Computed values

PtSnS<sub>2</sub>Se<sub>2</sub> (space group Pm, monoclinic), atomically thin sheet, layer count 1
functional: vdW-DF-cx
remark: doubtful
valence band maximum below the vacuum level: 5.93 eV

AlVSb (space group P3<sub>1</sub>12, trigonal)
functional: PET-OMat-S (machine-learned potential)
Hill-averaged shear modulus G<sub>H</sub>: 84.00 GPa
VRH Young's modulus: 206.4 GPa
C11: 233.0 GPa
C12: 58.00 GPa
C13: 76.41 GPa
C33: 256.2 GPa

(010) VTa<sub>2</sub>C<sub>3</sub> surface (space group C2/c, monoclinic), 9.3 Å thick
functional: PBE
WF: 4.21 eV

CrB (space group Cmcm), (001) surface, 7.2 Å film
functional: PBEsol
calculated band gap: 0.00 eV
measured: bulk CrB (orthorhombic, Bf type, Cmcm): band gap = 0 eV (metallic, no gap)